Calculated properties

AsPd2SbSr (No. 129) | r2SCAN | per-atom electron population of the occupied As(4s) states: 1.8 | barycentre of the filled part of the As 4s band referenced to the Fermi energy: -11.00 eV | per-atom electron population of the occupied As(4p) states: 3.8 | barycentre of the filled part of the As 4p band referenced to the Fermi energy: -3.37 eV